DFT results

crystal & symmetry & functional & result \\
\hline
ordered LiVSe$_{0.5}$S$_{2.5}$ & P1 & HSE06 hybrid DFT & mean distance from S to its nearest neighbour 2.140 Å \\
PbSeS & Ima2 & r2SCAN meta-GGA & mean distance from S to its nearest neighbour 2.234 Å \\
AgNCS & P2$_1$/m & rVV10 & mean distance from S to its nearest neighbour 1.655 Å \\
Ba$_2$CaB$_2$SeS$_5$ & Cm & HSE06 hybrid DFT & mean distance from S to its nearest neighbour 1.813 Å; mean distance from Se to its nearest neighbour 1.948 Å \\
AcAg$_2$BSe$_2$S$_2$ & C2 & r2SCAN meta-GGA & mean distance from S to its nearest neighbour 1.918 Å; mean distance from Se to its nearest neighbour 2.094 Å \\
Cs$_2$SrSn$_2$S$_4$ & C2/m & HSE06 hybrid DFT & mean distance from S to its nearest neighbour 2.579 Å \\
NaAlP$_2$Se$_4$S$_2$ & P1 & HSE06+D3 & mean distance from S to its nearest neighbour 2.032 Å \\
Li$_2$SOH$_2$ & Pmn2$_1$ & HSE06 hybrid DFT & mean distance from S to its nearest neighbour 1.343 Å \\
ZnC$_4$H$_4$Se$_2$S$_2$ & C2 & r2SCAN meta-GGA & mean distance from S to its nearest neighbour 1.672 Å; mean distance from Se to its nearest neighbour 1.841 Å \\
Cd$_3$Al$_3$Sb$_3$SO$_2$ & Cm & r2SCAN meta-GGA & mean distance from S to its nearest neighbour 2.248 Å; mean distance from O to its nearest neighbour 1.771 Å \\
FrTl$_2$NbSeS$_3$ & Cm & r2SCAN meta-GGA & mean distance from S to its nearest neighbour 2.278 Å; mean distance from Se to its nearest neighbour 2.438 Å \\
CuAg$_2$C$_3$N$_3$Se$_2$S & Cm & r2SCAN meta-GGA & mean distance from S to its nearest neighbour 1.660 Å; mean distance from Se to its nearest neighbour 1.814 Å \\
Cs4H4TeSSe2 & Cm, monoclinic & GGA-PBEsol & mean distance from S to its nearest neighbour 1.363 Å; mean distance from Te to its nearest neighbour 1.679 Å \\
Au4H4Se3S & Cm & rVV10 & mean distance from S to its nearest neighbour 1.366 Å; mean distance from Se to its nearest neighbour 1.501 Å \\
ordered Zr$_{0.5}$Ti$_{0.5}$Se$_{2.5}$S$_{0.5}$ & Pm & r²SCAN+D3(BJ) & mean distance from S to its nearest neighbour 2.184 Å; mean distance from Se to its nearest neighbour 2.444 Å \\
ordered PbSe$_{1.5}$S$_{0.5}$ & Fmm2 & r2SCAN meta-GGA & mean distance from S to its nearest neighbour 2.242 Å \\
K$_2$HSI & P2$_1$/m & r2SCAN meta-GGA & mean distance from S to its nearest neighbour 1.346 Å \\
BeMg$_3$S$_4$ & Cm & r2SCAN meta-GGA & mean distance from S to its nearest neighbour 2.228 Å \\
Sn$_6$SiS$_6$O$_2$ & Imm2 & r²SCAN+rVV10 & mean distance from S to its nearest neighbour 2.384 Å \\
Ag4Cd2Si2SeS7 & Pm & HSE06 hybrid DFT & mean distance from S to its nearest neighbour 2.138 Å; mean distance from Se to its nearest neighbour 2.266 Å \\
Na$_3$TaSe$_3$S & Cm & r2SCAN meta-GGA & mean distance from S to its nearest neighbour 2.271 Å; mean distance from Se to its nearest neighbour 2.401 Å \\
Ba$_2$Cu$_2$HfSeS$_4$ & C2/m & r2SCAN meta-GGA & mean distance from S to its nearest neighbour 2.313 Å; mean distance from Se to its nearest neighbour 2.444 Å \\
Y2Cu2TeS3 & Cm & GGA-PBEsol & mean distance from S to its nearest neighbour 2.325 Å; mean distance from Te to its nearest neighbour 2.494 Å \\
Ag3C3N3TeS2 & Cm & HSE06 hybrid DFT & mean distance from S to its nearest neighbour 1.661 Å; mean distance from Te to its nearest neighbour 2.034 Å \\
LiS8 & C2/m & rVV10 & mean distance from S to its nearest neighbour 1.928 Å \\
ordered Bi$_2$AsSe$_{1.5}$S$_{0.5}$ & Cm & r2SCAN meta-GGA & mean distance from S to its nearest neighbour 2.545 Å; mean distance from Se to its nearest neighbour 2.726 Å \\